CH3I adsorbed on Si-terminated NbSi2(10-12) | rev-vdW-DF2 | shortest bond from adsorbate I to surface Nb: 2.95 Å | C-H bond length within the adsorbate: 1.09 Å | C-I bond length within the adsorbate: 2.19 Å